Formula & Symmetry & System & Functional & First inflection of the O K edge with a whole hole [eV] & First peak of the O K edge with a whole hole [eV] & Cross-section at the first peak of the O K edge with a whole hole [Mb] & Tallest peak of the O K edge with a whole hole [eV] \\
\hline
NH4CuSO3 & R-3 & element: O, hole: whole & r2SCAN, with a whole hole & 533.6 & 535.4 & 1.460 & 535.4 \\